First-principles data

At the r²SCAN+rVV10 level, C₃H₉NO₃S in P2₁2₁2₁ shows a splitting of the top two valence bands of 0.00 eV.